DFT results

Q: What does DFT (r2SCAN) give for PdIrLi2N (P4/mmm)?
A: The magnitude of the N quadrupole coupling constant is 2.09 MHz and the frequency of the uppermost N NQR line is 1.56 MHz.

Task: estimate the DFT (r2SCAN) result for AgVLa2N (P4/mmm).
Answer: magnitude of the V quadrupole coupling constant 20.1 MHz, frequency of the uppermost V NQR line 4.30 MHz, principal component of the electric field gradient at the silver site 4.46 ×10²¹ V/m², silver electric field gradient (EFG) asymmetry parameter 0.00, principal component of the electric field gradient at the nitrogen site -3.77 ×10²¹ V/m² and nitrogen electric field gradient (EFG) asymmetry parameter 0.00